Simulation summary

When FeCo2Pd5 (Cmmm) is calculated with HISS, the computed band gap is 0.00 eV. When praseodymium sesquioxide (P3̄m1) (-1.2% (112̄0) biaxial strain) is calculated with DFT (PBEsol), the mean density of states in a window of roughly ±0.2 eV centred on E_F is 2.230 states/eV per atom, the degree of spin polarisation around E_F is 100 %, the largest local magnetic moment (spin contribution) is 1.856 μ_B, the strain-induced change in total energy is 2.348 meV per atom and the mean in-plane normal stress in the tension-positive convention is -2.157 GPa.